Simulation summary

At the r2SCAN level, the (010) Ru5Pt2 surface in Immm (film 9.5 angstroms in thickness) shows a WF of 5.06 eV.

At the r2SCAN+SOC level, the (100) Rh2AsBi surface in P2_1/c (film 7.6 angstroms in thickness) shows a WF of 4.35 eV.

According to SOGGA, the (11-20) RhPtCu2 surface in R3m (film 4.0 angstroms in thickness) has a WF of 4.70 eV.

According to r2SCAN, a slab cut parallel to the (10-11) plane of Cr2Pd2C (thickness t ≈ 7 Å (ordered-cell indices), Ti substitution at the outermost Cr sites) has a WF of 3.91 eV.

At the PBEsol level, a slab cut parallel to the (100) plane of Sc4Ga2O (thickness t ≈ 8 Å (ordered-cell indices), Al substitution at the outermost Sc sites) shows a WF of 3.75 eV.

At the PBEsol level, the (100) surface of CaRuRhAs2 in I-4m2 (6.1 Å film) shows a WF of 4.07 eV.

At the PBEsol level, the (010) RuIr2Co surface in Cm (film 5.4 angstroms in thickness) shows a WF of 4.82 eV.

At the vdW-DF3-opt2 level, a slab cut parallel to the (100) plane of HfZrZn4 (~8 Å slab cut parallel to the {11-20} planes of the hexagonal parent structure) shows a WF of 4.66 eV.